Computed values

Formula  Symmetry  Theory  Plasma energy ħω_p [eV]  RMS Fermi velocity [×10⁵ m/s]  Product of resistivity and mean free path [×10⁻¹⁶ Ω m²]  Plasma frequency along the direction where it is lowest [eV]  Maximum Drude plasma frequency [eV]  Resistivity × MFP along the best axis [×10⁻¹⁶ Ω m²]
Ba2NiRhSi2  #115  r²SCAN+rVV10  2.85  4.36  27.3  1.64  3.29  20.4
N2Zr3  #166  r2SCAN  2.82  3.40  23.2  2.51  3.35  18.7
AuMgPdPt  #47  r2SCAN  6.13  6.74  9.88  5.66  6.40  9.19
InIr5Nb4  #123  r2SCAN  6.24  5.90  7.96  5.33  6.65  6.93